PBEsol run on CuAg (#123), uniaxially strained by +2% along [100], zero transverse strain finished: near-Fermi-level density of states (DOS, window half-width ≈ 0.2 eV) = 0.289 states/eV per atom, ΔE vs. the undeformed cell = 2.276 meV atom⁻¹